DFT results

ZrScRu₂ [P4/mmm, #123] by optB88-vdW (remark: doubtful: it includes the strain energy of another functional's geometry) => excess enthalpy over a mechanical mixture of Pm-3m ZrRu and Pm-3m ScRu -53.86 meV/atom